First-principles data

Q: What does GGA-PBEsol give for the MoPt2(0 1 0) surface (Immm, orthorhombic) (7.9 Å film)?
A: The work function is 4.99 eV.

Q: What does PET-MAD-S 1.6 (machine-learned potential) give for the (11-20) facet of silver subfluoride (Ag2F) (P-3m1, trigonal) (4.6 Å film)?
A: The surface energy is 0.78 J/m2.

Task: estimate the GGA-PBE result for the (110) surface of TiMoSi4 (F222) (6.1 Å film).
Answer: work function 4.25 eV

Task: estimate the GGA-PBE result for the ordered Ga0.8Al0.2Sb(11-20) surface (R3m, rhombohedral) (4.4 Å film).
Answer: electron affinity 3.86 eV